First-principles data

AuH₄Y [Cmmm], pressurized to 4.5 GPa
functional: PBE+D3(BJ)
remark: doubtful: the k-mesh, or the interpolation on it, may be too coarse
density of states within about 0.2 eV of the Fermi energy: 0.089 states/eV per atom

C₄Hf₅V [P-3m1]
functional: LAK
density of states within about 0.2 eV of the Fermi energy: 0.283 states/eV per atom

ordered Ge₀.₂₅Si₀.₇₅C [Cm], (001) plane strained biaxially by -2%
functional: GGA-PBEsol
density of states within about 0.2 eV of the Fermi energy: 0.172 states/eV per atom

Sn5C4Ge [R3m]
functional: vdW-DF-C09
density of states within about 0.2 eV of the Fermi energy: 0.154 states/eV per atom

Ca₂FeO₆Sn [P4/mmm], cell parameters taken from Sr₂FeSnO₆
functional: GGA-PBEsol
remark: doubtful
density of states within about 0.2 eV of the Fermi energy: 0.107 states/eV per atom
spin polarisation near the Fermi level: -15.10 %

MnPdNiIn [F-43m]
functional: revTPSS
density of states within about 0.2 eV of the Fermi energy: 0.559 states/eV per atom
average electron speed at the Fermi level: 5.884 10⁵ m/s
spin polarisation near the Fermi level: -28.95 %
largest atomic spin magnetic moment: 3.740 μ_B

CrW2CN2 [Amm2], +1% uniaxial strain along [100], other dimensions held
functional: GGA-PBE
density of states within about 0.2 eV of the Fermi energy: 0.515 states/eV per atom
strain energy E_s: 2.747 meV per atom
uniaxial stress σ (positive in tension): 8.764 GPa

CCrNbSi [Pmm2]
functional: LDA
density of states within about 0.2 eV of the Fermi energy: 0.662 states/eV per atom
average electron speed at the Fermi level: 2.407 10⁵ m/s